r²SCAN molecular dynamics predicts that one impact of a neutral 25 eV Kr atom on clean (110) surface of molybdenum (0° off normal, aimed 0.1 Å from the uppermost Mo, initial line of flight 0.10 Å from top Mo and 1.47 Å from Mo at depth 2.1 Å, T_sub = 0 K, depth w.r.t. the uppermost host atom (+ below, − above)) (remark: one trajectory, not a mean) has a distance from the projectile to its nearest atom (at 1.3 fs) of 4.30 Å, a distance from the projectile to its nearest atom (at 9.8 fs) of 3.65 Å, a distance from the projectile to its nearest atom (at 18.4 fs) of 3.00 Å, a distance from the projectile to its nearest atom (at 27 fs) of 2.35 Å, a distance from the projectile to its nearest atom (at 36.4 fs) of 1.77 Å and a distance from the projectile to its nearest atom (at 41 fs) of 1.69 Å.